Computed values

Nb5Ta2, (0001)-cut slab, about 13 Å thick ({111} on the underlying cubic axes); DFT-LDA; work function: 4.13 eV
CaSeTeY(11-20) surface (R3m, No. 160), 6.3 Å film; r²SCAN+rVV10; work function: 2.73 eV
Hf4NiSn(101) surface (P4/mcc, No. 124), 8.4 Å film; r²SCAN+rVV10; work function: 3.81 eV
InPd2Y2, (100)-cut slab, about 8 Å thick, with Pt for the outermost Pd; DFT-LDA; work function: 3.45 eV
CdSnYb(10-10) surface (P-62m, No. 189), 6.5 Å film; DFT (r2SCAN); work function: 3.47 eV
LaPt2ZnSi (P4/nmm), (100) surface, 4.2 Å film; rev-vdW-DF2; work function: 3.77 eV
Ti2Pt3Cu3 (R32), (10-10) surface, 4.0 Å film; r²SCAN+rVV10; work function: 4.42 eV
Cu2LiSi(110) surface (Fm-3m, No. 225), 6.0 Å film; DFT (PBEsol); work function: 4.32 eV